We ran PBEsol on Ba₂H₃NO₆ (P-62m) and found that its calculated min. direct gap is 2.558 eV.
When D022 TiAl₃ is calculated with EAM (force field) (remark: doubtful: it relaxed to a cell whose proportions differ from the given one's by over 8%), the wavenumber of the lowest-lying optical phonon at the Brillouin zone centre (negative if imaginary) is 224.3 1/cm.
When ordered AlAs₀.₅Sb₀.₅ (P-4m2) is calculated with PBE+D3, the wavenumber of the lowest-lying optical phonon at the Brillouin zone centre (negative if imaginary) is 76.90 1/cm.
When Si2N2O (Cmc21) is calculated with LDA, the mh* (harmonic average over directions) is 2.362 m₀.
When Ta₂CN (P4/nmm) (under biaxial strain of +1% in the (100) plane) is calculated with PBE, the volume is 11.2 Å³ per atom.
When Al₂Ti (Fm-3m) is calculated with PBEsol, the bulk modulus K is 75 GPa.
When TiSF2 (P4/mmm) is calculated with PBEsol, the isotropic shear modulus μ (Hill approximation) is 53.52 GPa, the Young's modulus (Voigt–Reuss–Hill average) is 136.7 GPa, the c11 is 245.0 GPa, the c12 is 15.54 GPa, the c13 is 26.22 GPa and the c33 is 300.6 GPa.
We ran HSE06@PBE on GeBr₄ (P-43m) (+4.5% biaxial strain parallel to (001), zero out-of-plane strain) and found that its calculated bandgap is 3.72 eV.